First-principles data

Q: What does r2SCAN give for the (10-10) surface of Li2IrSi3 in P63/mmc (ending in Li2Si over 2 Si)?
A: The surface energy is 1.0 J/m2.

Task: estimate the r2SCAN+rVV10 result for the (10-1) C<sub>3</sub>H<sub>4</sub>KN<sub>7</sub>O surface in P2<sub>1</sub>, #4 (top layer K (out of KH), then O, H (out of KH) and HN<sub>2</sub>).
Answer: surface energy 0.2 J/m2

Q: What does r2SCAN give for the (001) strontium titanium oxide surface in P2<sub>1</sub>/m, #11 (top layer O, then Sr)?
A: The surface energy is 0.5 J/m2.

Q: What does r2SCAN give for the (100) Zn<sub>5</sub>Rh<sub>6</sub>Si surface in Immm, #71 (top layer Zn5Rh6Si, then Zn5Rh6Si)?
A: The surface energy is 1.9 J/m2.